When zinc blende AlN co-doped with 4.17% Zn and 2.08% V on the cation sites (fully relaxed, single Al₄₅Zn₂VN₄₈ SQS) is calculated with r2SCAN+rVV10, the volume per cation site is 20.96 Å3.
We ran r2SCAN+rVV10 on Hf₀.₅Zr₀.₅O₂ (Pca2₁) doped with Ce at 6.25% of the cation sublattice ((001) film, equibiaxial strain -2%, one SQS realization, cell contents Hf₁₅Zr₁₅Ce₂O₆₄) and found that its volume per cation site is 33.10 Å3, its average anion off-centring along the polar direction, relative to the fluorite sites is 0.293 angstrom and its mean in-plane stress (tensile positive) is -9.8 GPa.
We ran r2SCAN+rVV10 on layered h-AlN (constrained flat) with 8.33% In on the cation sublattice and the dopants successively filling adjacent c-planes (Al₄₄In₄N₄₈ cell at its equilibrium lattice parameters) and found that its volume per cation site is 20.28 Å3 and its lattice parameter ratio c/a is 1.272.
When ZrO₂ in the tetragonal P42/nmc structure with Er replacing 6.25% of the cations, charge-balanced by vacancies on 1.56% of the O sites (Zr₃₀Er₂O₆₃ SQS supercell, one configuration, matched to the polar phase's (001) plane at 0% biaxial strain, own lowest-energy orientation) is calculated with r2SCAN+rVV10, the volume per cation site is 34.10 Å3 and the mean in-plane stress (tensile positive) is 2.1 GPa.
When gadolinium- and scandium-doped Pca2_1 HfO₂ with the two dopants on 3.12% and 3.12% of the cation sites respectively and 1.56% of the O sites vacant for charge compensation (zero pressure, single Hf₃₀GdScO₆₃ SQS realization, uniform (no nucleation or domain walls) switching through the tetragonal phase) is calculated with r2SCAN+rVV10 (remark: 4f levels left out), the V_TS per cation is 33.29 Å3 and the calculated band gap (at the transition state) is 4.38 eV.
When Al-doped polar orthorhombic HfO₂ (Pca2₁) with Al on 6.25% of cation sites and charge-compensating vacancies on 1.56% of O sites ((001) film, equibiaxial strain +2%, one SQS realization, cell contents Hf₃₀Al₂O₆₃) is calculated with r2SCAN+rVV10, the volume per cation site is 33.81 Å3, the average anion off-centring along the polar direction, relative to the fluorite sites is 0.217 angstrom and the mean in-plane stress (tensile positive) is 7.7 GPa.
When polar orthorhombic ZrO₂ containing Sn on 6.25% of cation sites and uncompensated V_O on 1.56% of O sites (zero pressure, single Zr₃₀Sn₂O₆₃ SQS realization, uniform (no nucleation or domain walls) switching through the tetragonal phase) is calculated with r2SCAN+rVV10, the V_TS per cation is 34.09 Å3 and the calculated band gap (at the transition state) is 2.96 eV.
We ran r2SCAN+rVV10 on In-doped wurtzite GaN with In on 50% of cation sites (fully relaxed, single Ga₂₄In₂₄N₄₈ SQS) and found that its volume per cation site is 26.50 Å3, its lattice parameter ratio c/a is 1.619 and its mean u parameter is 0.3784.
When Sc-doped wurtzite AlN with Sc on 41.7% of cation sites ((0001) film under 0% biaxial strain, one quasirandom Al₂₈Sc₂₀N₄₈ supercell, lowest of the unconstrained polarization-reversal paths found, 48 f.u. reversed) is calculated with r2SCAN+rVV10, the V_TS per cation is 23.62 Å3, the axial ratio c/a at the transition state is 1.507 and the calculated band gap (at the transition state) is 3.13 eV.
When ZrO₂ in the tetragonal P42/nmc structure with Y replacing 6.25% of the cations, charge-balanced by vacancies on 1.56% of the O sites (Zr₃₀Y₂O₆₃ SQS supercell, one configuration, matched to the polar phase's (111) plane at -2% biaxial strain, own lowest-energy orientation) is calculated with r2SCAN+rVV10, the volume per cation site is 33.49 Å3 and the mean in-plane stress (tensile positive) is -3.2 GPa.
We ran r2SCAN+rVV10 on polar Pca2₁ ZrO₂ with cation-site fractions of 6.25% Lu and 6.25% Ta (stress-free, one SQS (Zr₂₈Lu₂Ta₂O₆₄), homogeneous switching, polar layers become spacers and spacers become polar) (remark: the band's highest image may be no saddle; another path to the same state is lower) and found that its V_TS per cation is 36.93 Å3 and its calculated band gap (at the transition state) is 4.63 eV.
We ran r2SCAN+rVV10 on antipolar orthorhombic (Pbca) ZrO2 with Ge on 6.25% of the cation sites (clamped to the polar phase's (111) plane at -2% biaxial strain, in its own lowest orientation, one quasi-random Zr30Ge2O64 cell) and found that its volume per cation site is 32.79 Å3 and its mean in-plane stress (tensile positive) is -5.3 GPa.
When polar orthorhombic (Pca21) ZrO2 with Mg on 3.12% of the cation sites and compensating vacancies on 1.56% of the O sites (clamped to the polar phase's (111) plane at +2% biaxial strain, in its own lowest orientation, one quasi-random Zr31MgO63 cell) is calculated with r2SCAN+rVV10, the volume per cation site is 34.66 Å3 and the mean in-plane stress (tensile positive) is 6.2 GPa.
We ran r2SCAN+rVV10 on polar orthorhombic (Pca21) HfO2 (clamped to the polar phase's (111) plane at -2% biaxial strain, in its own lowest orientation) and found that its volume per cation site is 32.32 Å3 and its mean in-plane stress (tensile positive) is -9.1 GPa.
We ran r2SCAN+rVV10 on gadolinium- and cerium-doped Pca2_1 HfO₂ with the two dopants on 6.25% and 3.12% of the cation sites respectively and 1.56% of the O sites vacant for charge compensation (stress-free, one SQS (Hf₂₉Gd₂CeO₆₃), homogeneous switching, polar layers become spacers and spacers become polar) (remark: another path to the same state is lower; 4f levels left out) and found that its V_TS per cation is 35.68 Å3 and its calculated band gap (at the transition state) is 2.17 eV.
When Al-doped polar orthorhombic HfO₂ (Pca2₁) with Al on 18.8% of cation sites and charge-compensating vacancies on 4.69% of O sites (fully relaxed, single Hf₂₆Al₆O₆₁ SQS) is calculated with r2SCAN+rVV10 (remark: the polar phase is strongly distorted), the volume per cation site is 32.32 Å3 and the average anion off-centring along the polar direction, relative to the fluorite sites is 0.167 angstrom.